Relaxed structures from a DFT study of the reaction Sc(Me-amd)3* → Sc(Me-amd)2* + Me-amd* on Al/Sc-terminated Al3Sc(111) precovered with 2.0 Me-amd per nm²

They can include metastable forms and reference structures, such as a clean host or a free molecule. Learned potentials proposed many of the starting structures, and made any amorphous part.

A slab (Al84C16H36N8Sc28), relaxed in rev-vdW-DF2 with the first 56 atoms held:
172
Lattice="15.3199 0 0 -7.66 13.2674 0 0 0 27.5" pbc="T T F"
Sc 0 0 6
Al 7.66 0 6
Al 2.736 0.948 6
Al 10.396 0.948 6
Sc 5.471 1.895 6
Al 13.131 1.895 6
Al 0.547 2.843 6
Al 8.207 2.843 6
Al 3.283 3.791 6
Sc 10.943 3.791 6
Al -1.641 4.738 6
Al 6.019 4.738 6
Sc 1.094 5.686 6
Al 8.754 5.686 6
Al -3.83 6.634 6
Al 3.83 6.634 6
Al -1.094 7.581 6
Sc 6.566 7.581 6
Al 1.641 8.529 6
Al 9.301 8.529 6
Sc -3.283 9.477 6
Al 4.377 9.477 6
Al -0.547 10.424 6
Al 7.113 10.424 6
Al -5.471 11.372 6
Sc 2.189 11.372 6
Al -2.736 12.32 6
Al 4.924 12.32 6
Al 6.019 0.316 8.364
Al 13.678 0.316 8.364
Al 1.094 1.264 8.364
Sc 8.754 1.264 8.364
Al 3.83 2.211 8.364
Al 11.49 2.211 8.364
Sc -1.094 3.159 8.364
Al 6.566 3.159 8.364
Al 1.641 4.107 8.364
Al 9.301 4.107 8.364
Sc 4.377 5.054 8.364
Al 12.037 5.054 8.364
Al -0.547 6.002 8.364
Al 7.113 6.002 8.364
Al 2.189 6.95 8.364
Sc 9.848 6.95 8.364
Al -2.736 7.897 8.364
Al 4.924 7.897 8.364
Sc 0 8.845 8.364
Al 7.66 8.845 8.364
Al -4.924 9.793 8.364
Al 2.736 9.793 8.364
Al -2.189 10.74 8.364
Sc 5.471 10.74 8.364
Al 0.547 11.688 8.364
Al 8.207 11.688 8.364
Sc -4.377 12.636 8.364
Al 3.283 12.636 8.364
Al 4.354 0.655 10.739
Sc 12.042 0.653 10.706
Sc 2.187 2.534 10.729
Sc -2.177 6.31 10.704
Al 5.458 6.301 10.715
Al 8.23 7.239 10.677
Al 6.022 9.195 10.687
Al 1.125 10.115 10.745
Sc 8.761 10.104 10.75
Al 6.543 12.002 10.738
Al -6.021 12.972 10.724
Al -0.563 1.635 10.751
Al 7.093 1.591 10.759
Al 9.833 2.51 10.762
Al 4.919 3.492 10.804
Al 12.63 3.478 10.754
Al -0.015 4.413 10.767
Al 2.766 5.379 10.772
Al 10.394 5.4 10.762
Al 0.539 7.326 10.785
Al -4.353 8.202 10.769
Sc 3.314 8.237 10.8
Al -1.65 9.14 10.754
Al 3.851 11.079 10.808
Sc -1.109 12.005 10.754
Al 1.64 12.989 10.789
Al -3.858 11.096 10.862
Sc 7.667 4.418 11.085
Sc 6.578 7.581 12.92
Sc 15.279 0.03 13.009
Sc 10.976 3.81 13.029
Al 9.265 8.337 13.012
Al -0.468 10.267 12.957
Al 7.634 0.119 13.058
Al 2.676 0.885 13.137
Sc 1.076 5.689 13.061
Al 7.052 10.444 13.066
Al 10.419 1.004 13.152
Sc 5.408 1.91 13.246
Al 3.214 3.845 13.151
Al -3.782 6.635 13.162
Al 3.864 6.626 13.214
Al 1.593 8.483 13.202
Sc -3.317 9.513 13.209
Al -5.558 11.466 13.218
Al 4.939 12.349 13.156
Al -2.795 12.355 13.168
Al 13.138 1.929 13.282
Al 0.521 2.861 13.285
Al -1.633 4.728 13.255
Al -1.107 7.573 13.292
Sc 2.183 11.373 13.274
Al 5.913 4.804 13.523
Al 4.474 9.497 13.489
Al 8.246 2.8 13.55
Al 8.767 5.702 13.554
N -2.742 11.159 14.904
N -4.998 10.587 14.971
H -0.805 11.889 15.115
H 8.258 10.41 15.29
N 5.171 2.386 15.425
N 2.607 11.042 15.419
H 4.677 0.358 15.502
N 8.472 3.052 15.518
N 5.793 4.611 15.468
N 9.172 5.28 15.464
H 9.996 7.196 15.524
H 6.331 8.755 15.501
N 4.451 9.661 15.452
H 1.121 12.501 15.453
H 6.588 6.525 15.639
C -3.797 10.628 15.573
H 7.762 1.104 15.681
C -1.515 11.29 15.699
C 9.189 10.213 15.836
H -1.04 10.317 15.908
C 5.337 3.522 16.101
C 8.953 4.134 16.134
H 9.194 9.149 16.117
C 3.54 10.392 16.105
C 4.691 1.226 16.174
C 6.003 5.819 16.247
C 9.743 6.389 16.226
C 5.6 9.18 16.209
C 1.71 11.904 16.17
C 8.232 1.859 16.325
H 3.655 1.353 16.54
H 5.05 6.314 16.513
H -1.704 11.823 16.647
H 9.167 1.435 16.728
H 10.675 6.114 16.748
H 6.116 10 16.741
H -6.143 10.836 16.745
H 0.997 11.344 16.804
H 2.253 12.629 16.801
H 5.34 8.397 16.94
H 5.346 0.974 17.03
H 9.025 6.793 16.967
C -3.618 10.078 16.967
H -2.617 9.657 17.104
H 7.536 2.051 17.16
H 6.575 5.637 17.174
H -4.348 9.292 17.182
C 5.002 3.637 17.571
C 9.297 4.097 17.607
C 3.609 10.513 17.609
H 10.389 4.162 17.735
H 4.386 4.531 17.748
H -3.754 10.877 17.718
H 4.456 2.769 17.948
H 4.194 11.406 17.893
H 2.609 10.624 18.045
H 8.958 3.185 18.101
H 8.863 4.958 18.135
H 4.088 9.642 18.067
H 5.916 3.754 18.176
